With r²SCAN, we obtain for 193Ir Mössbauer spectroscopy of CrNi6Ir (space group I4/mmm) a quadrupole splitting ΔEQ of Ir of -1.82 mm/s, a Vzz at the Ir nucleus of -11.8 ×10²¹ V/m² and an Ir-site field-gradient asymmetry parameter of 0.00. Calculations on 197Au Mössbauer spectroscopy of Cs4AuCl3 (space group Cmmm) with r²SCAN+rVV10 yield a quadrupole splitting ΔEQ of Au of 0.06 mm/s, a Vzz at the Au nucleus of 0.52 ×10²¹ V/m² and an Au-site field-gradient asymmetry parameter of 0.97. Calculations on 197Au Mössbauer spectroscopy of BaMg3Au2 (space group P6/mmm) with r²SCAN yield a quadrupole splitting ΔEQ of Au of 1.92 mm/s, a Vzz at the Au nucleus of 18.1 ×10²¹ V/m² and an Au-site field-gradient asymmetry parameter of 0.03. Calculations on 197Au Mössbauer spectroscopy of Sm3Au3Bi4 (space group I-43d) with r²SCAN+rVV10 yield a quadrupole splitting ΔEQ of Au of -0.03 mm/s, a Vzz at the Au nucleus of -0.33 ×10²¹ V/m² and an Au-site field-gradient asymmetry parameter of 0.00. Calculations on 193Ir Mössbauer spectroscopy of La3IrIn2 (space group Cmmm) with r²SCAN yield a quadrupole splitting ΔEQ of Ir of 3.67 mm/s, a Vzz at the Ir nucleus of 22.8 ×10²¹ V/m² and an Ir-site field-gradient asymmetry parameter of 0.52. With r²SCAN, we obtain for 193Ir Mössbauer spectroscopy of Hf3IrAl3Ge2 (space group P-62m) a quadrupole splitting ΔEQ of Ir of -0.53 mm/s, a Vzz at the Ir nucleus of -3.44 ×10²¹ V/m² and an Ir-site field-gradient asymmetry parameter of 0.00. Calculations on the 193Ir Mössbauer spectrum of Sr3EuIrO6 (space group R-3c) with r²SCAN yield a quadrupole splitting ΔEQ of Ir of 2.46 mm/s, a Vzz at the Ir nucleus of 15.9 ×10²¹ V/m² and an Ir-site field-gradient asymmetry parameter of 0.00. With r²SCAN, we obtain for 193Ir Mössbauer spectroscopy of TiMnCo2Ir2In2 (space group P-4m2) a quadrupole splitting ΔEQ of Ir of -0.94 mm/s, a Vzz at the Ir nucleus of -5.39 ×10²¹ V/m² and an Ir-site field-gradient asymmetry parameter of 0.89. With r²SCAN, we obtain for 197Au Mössbauer spectroscopy of Dy5Au2Bi (space group I4/mcm) a quadrupole splitting ΔEQ of Au of -1.97 mm/s, a Vzz at the Au nucleus of -17.4 ×10²¹ V/m² and an Au-site field-gradient asymmetry parameter of 0.65. Calculations on 193Ir Mössbauer spectroscopy of ErIrSi (space group Pnma) with r²SCAN yield a quadrupole splitting ΔEQ of Ir of -2.60 mm/s, a Vzz at the Ir nucleus of -14.9 ×10²¹ V/m² and an Ir-site field-gradient asymmetry parameter of 0.91. With r²SCAN, we obtain for 197Au Mössbauer spectroscopy of BaPd3Au2 (space group P6/mmm) a quadrupole splitting ΔEQ of Au of -3.02 mm/s, a Vzz at the Au nucleus of -28.4 ×10²¹ V/m² and an Au-site field-gradient asymmetry parameter of 0.00. Calculations on 197Au Mössbauer spectroscopy of Y3RuAu2 (space group P4/mmm) with r²SCAN yield a quadrupole splitting ΔEQ of Au of -0.54 mm/s, a Vzz at the Au nucleus of -5.11 ×10²¹ V/m² and an Au-site field-gradient asymmetry parameter of 0.00. Calculations on 193Ir Mössbauer spectroscopy of V2IrC (space group R-3m) with r²SCAN yield a quadrupole splitting ΔEQ of Ir of -2.03 mm/s, a Vzz at the Ir nucleus of -13.2 ×10²¹ V/m² and an Ir-site field-gradient asymmetry parameter of 0.00. With r²SCAN, we obtain for 193Ir Mössbauer spectroscopy of Ir2ZnB (space group Cmcm) a quadrupole splitting ΔEQ of Ir of -1.95 mm/s, a Vzz at the Ir nucleus of -11.5 ×10²¹ V/m² and an Ir-site field-gradient asymmetry parameter of 0.79. With r²SCAN, we obtain for 197Au Mössbauer spectroscopy of ZrTi2AuC (space group P4/mmm) a quadrupole splitting ΔEQ of Au of 0.37 mm/s, a Vzz at the Au nucleus of 3.47 ×10²¹ V/m² and an Au-site field-gradient asymmetry parameter of 0.00. With r²SCAN, we obtain for 193Ir Mössbauer spectroscopy of Ir2ZrIn (space group I4/mmm) a quadrupole splitting ΔEQ of Ir of 1.19 mm/s, a Vzz at the Ir nucleus of 7.72 ×10²¹ V/m² and an Ir-site field-gradient asymmetry parameter of 0.00. Calculations on 197Au Mössbauer spectroscopy of Hf2AuSb3 (space group P-4m2) with r²SCAN yield a quadrupole splitting ΔEQ of Au of 1.81 mm/s, a Vzz at the Au nucleus of 17.0 ×10²¹ V/m² and an Au-site field-gradient asymmetry parameter of 0.00. Calculations on 197Au Mössbauer spectroscopy of Sr3Ag4Au2 (space group C2/m) with r²SCAN yield a quadrupole splitting ΔEQ of Au of 2.46 mm/s, a Vzz at the Au nucleus of 23.2 ×10²¹ V/m² and an Au-site field-gradient asymmetry parameter of 0.07. With r²SCAN, we obtain for 197Au Mössbauer spectroscopy of Au2ZnGa (space group P4/mmm) a quadrupole splitting ΔEQ of Au of -1.73 mm/s, a Vzz at the Au nucleus of -16.4 ×10²¹ V/m² and an Au-site field-gradient asymmetry parameter of 0.00. Calculations on 197Au Mössbauer spectroscopy of Y3Pt2AuIn3 (space group P-62m) with r²SCAN yield a quadrupole splitting ΔEQ of Au of 1.62 mm/s, a Vzz at the Au nucleus of 15.2 ×10²¹ V/m² and an Au-site field-gradient asymmetry parameter of 0.00. Calculations on 193Ir Mössbauer spectroscopy of PuIrIn5 (space group P4/mmm) with r²SCAN yield a quadrupole splitting ΔEQ of Ir of -0.21 mm/s, a Vzz at the Ir nucleus of -1.36 ×10²¹ V/m² and an Ir-site field-gradient asymmetry parameter of 0.00. Calculations on 197Au Mössbauer spectroscopy of MgZrAu (space group P6_3/mmc) with r²SCAN yield a quadrupole splitting ΔEQ of Au of -0.34 mm/s, a Vzz at the Au nucleus of -3.20 ×10²¹ V/m² and an Au-site field-gradient asymmetry parameter of 0.00. With r²SCAN, we obtain for 197Au Mössbauer spectroscopy of ZrAuSb2 (space group Amm2) a quadrupole splitting ΔEQ of Au of -1.23 mm/s, a Vzz at the Au nucleus of -10.7 ×10²¹ V/m² and an Au-site field-gradient asymmetry parameter of 0.72. With r²SCAN, we obtain for 193Ir Mössbauer spectroscopy of Hf4IrPd (space group P4/mcc) a quadrupole splitting ΔEQ of Ir of -2.84 mm/s, a Vzz at the Ir nucleus of -18.4 ×10²¹ V/m² and an Ir-site field-gradient asymmetry parameter of 0.00. Calculations on 193Ir Mössbauer spectroscopy of IrPt3Zn4 (space group P4/mmm) with r²SCAN yield a quadrupole splitting ΔEQ of Ir of 1.80 mm/s, a Vzz at the Ir nucleus of 11.6 ×10²¹ V/m² and an Ir-site field-gradient asymmetry parameter of 0.00. Calculations on 193Ir Mössbauer spectroscopy of Na2LiIrO4 (space group P2/m) with r²SCAN yield a quadrupole splitting ΔEQ of Ir of -2.26 mm/s, a Vzz at the Ir nucleus of -14.0 ×10²¹ V/m² and an Ir-site field-gradient asymmetry parameter of 0.51. Calculations on 197Au Mössbauer spectroscopy of double perovskite Cs2AgAuCl6 (space group I4/mmm) with r²SCAN+rVV10 yield a quadrupole splitting ΔEQ of Au of -0.50 mm/s, a Vzz at the Au nucleus of -4.67 ×10²¹ V/m² and an Au-site field-gradient asymmetry parameter of 0.00. With r²SCAN+rVV10, we obtain for 197Au Mössbauer spectroscopy of CsNa2Au3Sb2 (space group R-3m) a quadrupole splitting ΔEQ of Au of -3.56 mm/s, a Vzz at the Au nucleus of -33.5 ×10²¹ V/m² and an Au-site field-gradient asymmetry parameter of 0.12. With r²SCAN, we obtain for 193Ir Mössbauer spectroscopy of Y2IrCu (space group P2_1/m) a quadrupole splitting ΔEQ of Ir of 1.98 mm/s, a Vzz at the Ir nucleus of 12.8 ×10²¹ V/m² and an Ir-site field-gradient asymmetry parameter of 0.03. With r²SCAN, we obtain for the 197Au Mössbauer spectrum of La2AuZn3Ge4 (space group P-4m2) a quadrupole splitting ΔEQ of Au of -1.09 mm/s, a Vzz at the Au nucleus of -10.3 ×10²¹ V/m² and an Au-site field-gradient asymmetry parameter of 0.00. Calculations on 197Au Mössbauer spectroscopy of CaPdAu4 (space group F-43m) with r²SCAN yield a quadrupole splitting ΔEQ of Au of -2.67 mm/s, a Vzz at the Au nucleus of -25.1 ×10²¹ V/m² and an Au-site field-gradient asymmetry parameter of 0.00. Calculations on the 193Ir Mössbauer spectrum of Zr4Rh5Ir (space group C2/m) with r²SCAN yield a quadrupole splitting ΔEQ of Ir of 4.20 mm/s, a Vzz at the Ir nucleus of 23.7 ×10²¹ V/m² and an Ir-site field-gradient asymmetry parameter of 0.99.